- clean W(110) surface, surface W atom (bonded to 10 W, and to N and Ti of the adsorbate; 0.1 Å above the adsorbate-free surface's top heavy atom) beside the adsorbed product of the step Ti(NMe2)3* → Ti(NMe2)2* + NMe2* (earlier: Ti(NMe2)4 dissociates at its bond to NMe2), coverage 0.88 per nm²: r²SCAN ΔSCF on r²SCAN+rVV10 geometries (remark: its lab check passed, but had no case like this; the product may have lower forms) W 4f7/2 binding energy (referenced to the Fermi level, calibrated to one measured line) 31.27 eV, tungsten 4f7/2 core-electron binding energy shift (ΔCEBE) from the same level in the substrate -0.12 eV, ΔBE_initial(W 4f7/2) vs. substrate peak 0.03 eV, final-state term of ΔE_B(W 4f7/2) relative to the substrate peak -0.15 eV